Computed values

baddeleyite (zirconium dioxide), V_O-Nb_Zr pair, charge -1, spin 1, on the O site with 4 Zr at a mean 2.21 Å, about C1 symmetry, nucleus: Zr with 6 O at 2.08 to 2.20 Å, 3.31 Å from the atom with the most spin / HSE06 (remark: hardly checked against measurements for such a metal; the isotropic part is numerically unsure by about 3 MHz; the isotropic part lacks core polarization) / a_iso(⁹¹Zr) 8.90 MHz